r²SCAN+D3(BJ) gives RbBrF2 [R-3m] (-2.25% biaxial strain in the (0001) plane, other dimensions held) a static dielectric constant of 4.8.
PBEsol gives ordered Mo0.5W0.5S3 [P4/n, No. 85] (remark: doubtful: it relaxed to a cell whose proportions differ from the given one's by over 8%) a static dielectric constant of 11.9.
PBEsol gives In2LuAlSe4S2 [P1, No. 1] (remark: doubtful) a static dielectric constant of 21.8.
r2SCAN gives SrPtSeO6 [P312, No. 149] (at the lattice parameters of SrPtWO6) a static dielectric constant of 10.7.
PBEsol predicts that rhombohedral perovskite potassium niobium oxide (under biaxial strain of +2% in the (0001) plane, other dimensions fixed) has a static dielectric constant of 29.5. When unstrained KNbO3 (Amm2) is measured, the static permittivity is 700 (293 K, approximate value).
r2SCAN predicts that CsH (cesium hydride) [R3m, No. 160] has a static dielectric constant of 8.1.
r2SCAN predicts that CsRb2ReO4 [I-4] (+1.6% biaxial strain in the (001) plane) has a static dielectric constant of 8.7.
PBEsol gives Be4Se3O [P-43m, No. 215] (uniaxially strained by -1% along [110]) a static dielectric constant of 9.7.
r2SCAN gives YScO2H2 [P-4m2, No. 115] a static dielectric constant of 20.1.
PBEsol predicts that NaLuRuH6 [F-43m, No. 216] has a static dielectric constant of 12.6.
r²SCAN+D3(BJ) predicts that CsLi2ScBr6 [R-3] has a static dielectric constant of 7.0.
PBEsol predicts that KAgTe [P4/nmm, No. 129] (remark: doubtful) has a static dielectric constant of 12.3.